Computed values

non-crystalline Ga-Zn oxide of metal composition Ga:Zn = 1:2, O atom (bonded to 1 Ga and 2 Zn at 1.85 to 1.94 Å), defect-free quenched configuration #7
functional: HSE06 on r²SCAN geometries
remark: such values missed their lab check; a learned potential made the glass
quadrupole coupling C_Q of ¹⁷O: 5.45 MHz

amorphous In-Ga-Zn-O (In:Ga:Zn = 1:3:6), O atom (bonded to 4 Zn; 3.12 Å from the defect) at two interstitial H from a split H2 (charge 0; as one H on metal and a hydroxyl; the metals nearest to either H are Zn at 1.7 Å, Zn at 1.8 Å, Ga at 2.3 Å, Zn at 2.5 Å and In at 2.7 Å)
functional: r2SCAN
remark: such values missed their lab check; a learned potential made the glass
quadrupole coupling C_Q of ¹⁷O: 1.77 MHz
field-gradient asymmetry η: 0.63